Crystal & Symmetry & System & Theory & Result \\
\hline
B2 CuPd & - & - & DFT (PBE) & mean Fermi velocity 4.135 10⁵ m/s \\
AgCuRu₂ & P2/m, #10 & - & DFT (PBEsol) & density 11.29 g/cm³; mean distance to the nearest neighbour 2.649 Å; mean distance from Cu to its 12 nearest neighbours 2.688 Å; mean distance from Ag to its 12 nearest neighbours 2.688 Å \\
Ba2Sb & I4/mmm & (100) surface, 5.3 Å film & DFT (PBE) & density of states within about 0.2 eV of the Fermi level 1.148 states/eV per atom \\
Ni₇PdGe₄Si₄ & Pm, #6 & neutral Pd_Ge (next to 6 Ni and 2 Si), supercell size: 32 atoms & vdW-DF2 & density of states within about 0.4 eV of the Fermi level 0.333 states/eV per atom \\